Simulation summary

Calculations on SrCaMgAl7 [P-4m2, tetragonal] with PBEsol yield a volume per atom of 21.9 Å³ per atom.
Calculations on Cs2BaTe2 [Ibam, orthorhombic] (with the lattice vectors of Cs2PbTe2) with PBEsol yield a reciprocal of the direction-averaged inverse hole effective mass of 0.994 m_0.
Calculations on Fe4TiSi3 [P4/mmm, tetragonal] (+2% (001) biaxial strain) with PBEsol yield a volume per atom of 11.0 Å³ per atom.
Calculations on CsKCa2P2 [P4mm, tetragonal] with DD-RSH-CAM yield a calculated band gap of 2.51 eV.
With PET-OMat-S (machine-learned potential), we obtain for Rb2MnFeC6N6 [Fm-3m] (-1% uniaxial strain along [111]) an E_strained − E_unstrained of 0.055 meV/atom and an applied uniaxial stress (σ > 0 for tension) of -0.226 GPa.
Calculations on Ag4Co [Ibam, orthorhombic] with r2SCAN yield a magnetic moment of 0.38 μ_B/atom.
Calculations on TaNb6WC4 [P3m1, trigonal] with PET-OMat-S (machine-learned potential) yield a volume per atom of 14.0 Å³ per atom.
Calculations on Na2Ge4O9 [Pca2_1, orthorhombic] with HISS yield a calculated band gap of 5.74 eV.
Calculations on L1₁-ordered PtCu (-0.8% (10-10) biaxial strain) with r2SCAN+rVV10 yield a density of states within about 0.2 eV of the Fermi energy of 0.396 states/eV per atom and a Fermi velocity averaged over the Fermi surface of 7.862 10⁵ m/s.
Calculations on HfMoSeTe3 [P-6m2] with LDA (remark: doubtful: it includes the strain energy of another functional's geometry) yield an E_form of -0.57 eV per atom.
With PET-OMat-S (machine-learned potential), we obtain for W3VCrN5 [R3m, rhombohedral] (remark: not the ground state) a volume per atom of 9.7 Å³ per atom.
Calculations on V3Pt5 [Cmmm, orthorhombic] with r2SCAN yield a calculated density of 16.32 g cm⁻³, an average nearest-neighbor distance of 2.664 Å, a cell parameter a of 7.667 Å, a lattice constant b of 7.868 Å, a unit-cell parameter c of 3.807 Å and an average nearest-neighbor distance at the 12-coordinate V site of 2.716 Å.